First-principles data

B2 Fe2 Pt1 (space group P4/mbm) by EV93 → net spin moment 0.9 μ_B/atom
Fe1 Mg1 Sc2 (space group P4/mmm) by MACE-MPA-0 (machine-learned potential) → mean atomic volume 19 Å³/atom
ordered Sn0.5Si0.5N (space group Ima2), at p = 5 GPa by AM05 → calculated energy band gap 0.5 eV
Cs1 F6 Li1 Zr1 (space group P312) by r²SCAN → orientationally averaged effective hole mass (harmonic average) 2.394 m₀
B12 Ta1 (space group Fm-3m) by GGA-PBEsol → near-Fermi-level density of states (DOS, window half-width ≈ 0.4 eV) 0.124 states/eV per atom, VRH shear modulus G 176.8 GPa, VRH Young's modulus 429.5 GPa, elastic modulus C11 393.9 GPa, elastic modulus C12 179.2 GPa, elastic modulus C44 247.0 GPa
Hg1 Mg7 S6 Se2 (space group P3m1) by PET-OMat-S (machine-learned potential) → bulk modulus K 51 GPa
B1 Mg2 N3 Zn1 (space group I4/mmm) by vdW-DF2 → calculated energy band gap 0.0 eV
Co4 Nb1 Ru1 (space group F-43m) by PBEsol+DMFT → largest persistent d-electron local moment in the paramagnet 0.523 μ_B, largest instantaneous d-shell magnetic moment 1.742 μ_B, effective mass enhancement 1.696